gaseous CoCp(C2Me2)(CO)⁻, doublet, rearranged, anion of: (2-butyne)(carbonyl)(cyclopentadienyl)cobalt
functional: ωB97X-D3(BJ)
Co Hirshfeld charge: 0.07 e
Hirshfeld spin population ρ_spin(Co): 0.99

gaseous Co(CO)(NO)(NMe3), name: carbonyl(nitrosyl)(trimethylamine)cobalt
functional: ωB97X-D3(BJ)
Co Hirshfeld charge: 0.06 e
total Hirshfeld charge of the carbon monoxide ligand: -0.08 e
Hirshfeld charge on NO: -0.27 e
Hirshfeld charge of the N(CH3)3 ligand: 0.28 e